Computed values

crystal, case, method, remark, result
CF(ads) → C(ads) + F(ads) on Ru(0001) covered with 3.9 C atoms nm⁻², 1.02 nm² of surface per periodic cell, optB88-vdW//rev-vdW-DF2, "the same calculation in rev-vdW-DF2 missed its lab check on clean surfaces' barriers; the layer rearranges into a higher form than its reference, and a lower one may exist; the search may have missed a lower arrangement of the layer", "forward barrier E_a,fwd, referenced to the adsorbed reactant 1.31 eV; reverse reaction barrier with respect to separately adsorbed products 1.03 eV; transition-state destabilization relative to the clean surface, both energies referenced to the gas (positive = less stable) 0.86 eV"
cyclo[CH(O)CH₂CH₂CHCHCH₂CH₂CH]_ads → cyclo[CCH(O)CH₂CH₂CHCHCH₂CH₂]_ads + H_ads at the rhodium (100) surface, -, r²SCAN+rVV10//rev-vdW-DF2, the same calculation in rev-vdW-DF2 missed its lab check, "forward barrier E_a,fwd, referenced to the adsorbed reactant 0.07 eV"
the reaction CH3CH(CH3)OH* → CH3C(CH3)OH* + H* on Ir(111) precovered with 2.9 PF3 per nm², 1.03 nm² cell, rev-vdW-DF2, this method missed its lab check on clean surfaces' barriers, "forward barrier E_a,fwd, referenced to the adsorbed reactant 0.74 eV; transition-state destabilization relative to the clean surface, both energies referenced to the gas (positive = less stable) -0.13 eV"